Computed values

Formula  Symmetry  Case  Functional  Result
Ti2Si2O7  P-1, No. 2  -  r2SCAN+U  magnetic moment 0.0 Bohr magnetons per atom
LuScVFe3  P63mc, No. 186  (0001)-oriented surface  r2SCAN  surface formation energy 2.0 J/m2
Li6SbN  Cmme, No. 67  -  r2SCAN+rVV10  formation energy -0.5 eV/atom
La2PtBiSb  R3m  -  r2SCAN+D4  bulk modulus K 76 GPa
Mg4Si2O7(NH2)(OH)  Cm, No. 8  -  HSE06  calculated minimum direct band gap 5.54 eV
Al3Sn2F17  Cm, No. 8  -  r2SCAN  theoretical density 3.66 g/cm3; decomposition energy ΔEd (compound minus competing phases) 47 meV per atom; cohesive energy Ec 4.72 eV/atom
K3SnTe3  C2/m, No. 12  -  r2SCAN  bulk modulus K 14 GPa
Nb2FeC  R-3m, No. 166  -  r2SCAN  maximum local moment m_max 2.89 μB; magnetisation μ0M 0.47 T; absolute spin polarisation at the Fermi level 18 %; E(lowest non-FM order) − E(FM) 6 meV per magnetic atom
Na4WSe4S  P21, No. 4  -  r2SCAN  atomic volume 29 Å³ per atom
NaCaAs  P-62m, No. 189  -  r2SCAN  magnetic moment 0.0 Bohr magnetons per atom
Mn2Au3Si  P21  -  r2SCAN  formation energy -0.2 eV/atom
ZrNb2O6  P21/c, No. 14  -  HSE06  calculated minimum direct band gap 1.35 eV; theoretical density 5.73 g/cm3; decomposition energy ΔEd (compound minus competing phases) 29 meV per atom